First-principles data

| formula | space group | case | functional | result |
|---|---|---|---|---|
| cubic Co2ScAl3O8 | P4_332 | neutral O vacancy | r2SCAN+U | change in net magnetic moment per vacancy 0.00 μB |
| orthorhombic La2TeO6 | P2_12_12_1 | - | GGA-PBEsol | average surface energy of the equilibrium crystal shape 0.95 J m-2; largest {hkl} Wulff area fraction 24 %; Wulff shape flatness 1.01; elongation of the Wulff shape 1.06; sphericity (Wulff construction) 0.94; E_f of a 5 nm nanoparticle -2.465 eV/atom |